First-principles data

With ωB97X-D3(BJ), we obtain for gaseous HfCl4(PH3)⁺ (doublet, cation of: tetrachloro(phosphine)hafnium) a largest Cl-Hf-P angle of 179 degrees.
Calculations on the first transition state in the aqueous cleavage of the Si-Si bond of Si(OH)3-SiH3 (a cluster model of silicon) by OH⁻ (1 further explicit water, etchant at 1 mol/L, associative path; at this point: Si-O forms and H transfer) with B3LYP-D4/C-PCM yield a Si-Si distance (bond to the leaving group) of 2.336 Å, a magnitude of the imaginary frequency of 188 cm-1, a Si-O distance (forming bond) of 2.356 Å and an angle between the forming bond and the bond to the leaving group of 79 degrees.
With rev-vdW-DF2//r²SCAN+rVV10, we obtain for 3-hexyne adsorbed on amorphous Si3N4 with 4.3 NH2 and 4.3 NH per nm² (coverage 0.86 per nm², reacted: 1 of its C on 1 N, 1 of its C on 1 Si, inserted into a surface bond, and in the surface 1 Si-N bond opened) (remark: not checked against measurements; one small patch, and a learned potential made the glass; the surface is metastable, as it has a lower form; other products may be lower) a reactive adsorption energy from the gas (negative if exothermic) of -1.57 eV.
With DFT (r2SCAN), we obtain for an In atom (with a share of the trapped electrons; neighbours O at 2.17, 2.22, 2.26 and 2.49 Å; nearest metal Zn at 3.07 Å; 3.99 Å from the defect) at interstitial H (charge -1; as a hydroxyl; nearest metals Zn at 2.2 Å, In at 2.4 Å, Zn at 2.5 Å, In at 2.6 Å and Zn at 2.6 Å) in non-crystalline In-Zn oxide of metal composition In:Zn = 1:3 (remark: such values missed their lab check, which had only other elements; a learned potential made the glass; it may ionize in a larger cell; metals trap two of the electrons, and in HSE06 such forms are almost never as stable as charge +1; includes a lasting rearrangement of the glass; the sign means little, as η is near 1) a quadrupole coupling C_Q of ¹¹⁵In of 131 MHz and a field-gradient asymmetry η of 0.90.
With ωB97M-V/SMD//B3LYP-D4, we obtain for the aqueous oxidation of the Ge-Ge bond of GeH2(GeH3)-GeH3 (a cluster model of germanium) by peracetic acid with HF (+3 explicit H2O, [preassociated etchant] = 1 M, one-step oxidation) (remark: this method missed its lab check; the change with temperature is unreliable; B3LYP-D4 and ωB97M-V disagree, so the saddle may be misplaced; probably too high, as this functional overestimates saddles with a long O-O bond; ωB97M-V's barriers for Ge and SiGe are far above those from measured etch rates) a Gibbs energy barrier at 80 °C (largest rise from the reactants or any minimum reached first) of 163.8 kJ/mol and a log10 of the Eyring rate per bond in s⁻¹ (80 °C, 1 mol/L of preassociated etchant) of -11.4.
With PBE0-D3(BJ)//ωB97X-D3(BJ), we obtain for the gas-phase electron-impact dissociative ionization NOI + e⁻ → O⁺ + NI + 2e⁻ (remark: not checked against measurements) a thermochemical threshold energy at 0 K of 19.25 eV.
Calculations on interstitial N at the coincidence interface of Al-terminated θ-CuAl2(001) with Ti(0001) (one solute atom per 1.08 nm², matched at 3:15 surface cells, rotated by 15°, Ti strained by 0.1% and -3.6%) with DFT-PBEsol (remark: the same calculation in r2SCAN missed its lab check; an idealized interface, with no sites tried inside the Ti; the partner has distorted; the interface was relaxed in a higher electronic state; the conductor would break within itself first) yield a Rice-Wang change in the work of separation per solute atom (negative if embrittling) (solute on the Ti fracture surface) of -0.23 eV.
With B2GP-PLYP-D3(BJ)//ωB97X-D3(BJ), we obtain for the gas-phase dissociative electron attachment e⁻ + Hf(NMe2)(OH)2 → Hf(OH)2 + NMe2⁻ (remark: not checked against measurements) a thermochemical threshold energy at 0 K of 3.38 eV.
With LDA on r²SCAN+rVV10 geometries, we obtain for a substrate-free HfO$_{2}$ film 8 cation layers thick, cut parallel to the ($\bar{1}$01) plane of the monoclinic P21/c crystal (surface loading of 5 H$_{2}$O for every 35 Å² of each face) (remark: not checked against measurements) an energy relative to the bulk monoclinic (P21/c) phase and free H2O at 0 K of -431.8 meV per cation.
With HISS + transition-state theory with r²SCAN prefactors, we obtain for O-vacancy defect in a-InGaZnO$_{4}$ cooled at 3 K ps⁻¹ (168-atom supercell, sample 5) (remark: a learned potential made the glass; not checked against measurements) an activation energy of the defect's diffusivity (charge +2, 100 to 400 °C) of 1.54 eV and a log10 of the diffusivity's Arrhenius prefactor in cm²/s (charge +2, 100 to 400 °C) of -2.3.
Calculations on the aqueous cleavage of the B-F bond of [B(OH)F2-F]⁻ by OH⁻ (3 further explicit waters, etchant at 1 mol/L, dissociative path) with PBE0-D3(BJ)/SMD//B3LYP-D4 (remark: this method missed its lab check; the change with temperature is unreliable; continuum solvation is poor at so high a charge) yield a log10 of the Eyring rate per bond in s⁻¹ (80 °C, 1 mol/L of etchant) of -1.4.
Calculations on a freestanding nanowire (growth direction [100], diameter 0.45 nm) of orthorhombic platinum silicide [Pnma] (wire stoichiometry Pt$_{3}$Si$_{3}$, 6 atoms in the 1D unit cell) with PBEsol + non-self-consistent spin-orbit coupling on rescaled r²SCAN geometries (remark: partly reconstructed from the ideal cut) yield a calculated band gap of 0.41 eV. Measurements on undoped PtSi (B31, Pnma) find a band gap of 0 eV (a metal, no gap).
Calculations on a vacancy of O in monoclinic ZrO2 [P21/c] (on the O site with 3 Zr neighbours at a mean 2.09 Å, net spin 0 μB at charge +2 and 1 μB at charge +1) with DD-r²SCAN yield a transition level above valence band (+2/+1) of 4.00 eV and a transition level below conduction band (+2/+1) of 2.01 eV.
Calculations on the close-packed step with a triangular microfacet (type B) between (111) terraces of nickel disilicide (CaF2-type, no reconstruction, vicinal (110) with 4.4 Å wide terraces ending in a complete Si-Ni-Si trilayer, step one trilayer high, lowest-energy edge (PBEsol, mid-range μ), stoichiometric, minimum edge CN = 6 on Ni) with LDA on rescaled PBEsol geometries (remark: such dipoles came out smaller than the few measured ones) yield a step dipole moment per period (positive if it lowers the work function) of -0.062 D.
Calculations on O vacancy decorated with 2 H atoms near the amorphous HfO$_{2}$/amorphous In$_{3}$GaZn$_{2}$O$_{8}$ interface (a-In$_{3}$GaZn$_{2}$O$_{8}$ side of interface 1, d = 0.5 Å) with DFT (r2SCAN) (remark: one site in one model; the passivant doesn't stay bonded at the defect; this method missed its lab check) yield a O-H bond length (charge state +4) of 0.974 Å, a harmonic O-H stretch wavenumber (charge state +4) of 3595 cm-1, an anharmonic O-H stretch wavenumber (charge state +4) of 3402 cm-1, a harmonic O-D stretch wavenumber (charge state +4) of 2617 cm-1 and an anharmonic O-D stretch wavenumber (charge state +4) of 2514 cm-1.
With PBE0-D3(BJ)//ωB97X-D3(BJ), we obtain for the gas-phase dissociative ionization e⁻ + Ti(CH2SiMe3)Cl3 → Ti(CH2SiMe3)Cl2 + Cl⁺ + 2 e⁻ (remark: not checked against measurements) a thermochemical threshold energy at 0 K of 17.16 eV.
With PBEsol (partly with r²SCAN force constants) + T-matrix, we obtain for a niobium substitutional in cubic carbon [Fd$\bar{3}$m] (q = +1, Nb displaced from the lattice site after relaxation) (remark: not checked against measurements; from a small supercell, whose images affect the defect strongly) a resonant phonon-scattering frequency of 7.2 THz.
Calculations on surface-bound MoF$_{5}$ on silicon-terminated Mo$_{3}$Si(110) with rev-vdW-DF2 (remark: some starts fell apart, so it may be short-lived) yield a zero-point energy change on adsorption of 0.03 eV, a net Bader charge on the adsorbate of -2.17 e, a work function change on adsorption (one adsorbate per 1.35 nm²) of 0.81 eV and a highest harmonic wavenumber of the adsorbate of 615 cm-1.
With PBE0-D3(BJ), we obtain for the gas-phase reaction Ga(iPr)Cl2 → GaCl2 + iPr a Ga-C distance to the leaving ligand in the reactant of 1.958 Å, a total Wiberg-Mayer bond order to the leaving ligand of 0.85, a relaxed force constant of the bond that breaks of 221 N/m, a Bader charge on the leaving ligand in the reactant of -0.26 e and an electronic dissociation energy to unrelaxed fragments of 312 kJ/mol.
With harmonic transition-state theory on rev-vdW-DF2, we obtain for the reaction AlH2* + CuI* → AlH2I* + Cu* on Cu(111) (remark: this method missed its lab check on barriers; close to its periodic image, so may depend on the cell's size; a lower minimum than the products' lies just after the saddle) a log10 of the backward rate constant in s⁻¹ (300 °C, per site at unit coverages) of 12.9.
With r²SCAN+rVV10, we obtain for initially bare Ir(100), after adsorbing 6.8 H per nm² (1.18 nm² cell) (remark: this method missed its lab check on level shifts) a work function of 5.68 eV and a change in work function from the unmodified surface of -0.05 eV.
Calculations on adsorbed SiH$_{4}$ on Mo(110) with preadsorbed N(CH$_{3}$)$_{2}$ at 4.5 per nm² (1.12 nm² surface supercell) with RPBE//rev-vdW-DF2 (remark: the same calculation in rev-vdW-DF2 missed its lab check on clean surfaces; the layer rearranges into a higher form than its reference, and a lower one may exist; an adsorbed state may be short-lived; it may split as it lands) yield an adsorption energy (negative if bound) of -0.10 eV and a change in adsorption energy from the clean surface (positive if weaker) of 1.72 eV.
With HSE06-D3//r²SCAN+rVV10, we obtain for Hf(NMe2)4 adsorbed on amorphous Si2N2O with 1.7 NH2, 3.4 OH and 3.4 NH per nm² (coverage 0.85 per nm², intact) (remark: not checked against measurements; one small patch, and a learned potential made the glass; the surface is metastable, as it has a lower form) an adsorption energy (negative if bound) of -1.40 eV.
With HSE06 on r²SCAN geometries, we obtain for an In atom (with a share of the trapped electrons; neighbours O at 2.17, 2.20, 2.26 and 2.28 Å; nearest metal In at 3.18 Å; 5.02 Å from the defect) at interstitial H (charge -1; as a hydroxyl; nearest metals Zn at 2.5 Å, In at 2.7 Å, In at 2.7 Å, In at 2.9 Å and Ga at 3.1 Å) in amorphous In-Ga-Zn oxide (In:Ga:Zn = 4:2:3) (remark: such values missed their lab check, which had only other elements; a learned potential made the glass; it may ionize in a larger cell; metals trap two of the electrons, and in HSE06 such forms are almost never as stable as charge +1) a quadrupole coupling C_Q of ¹¹⁵In of 231 MHz and a field-gradient asymmetry η of 0.26.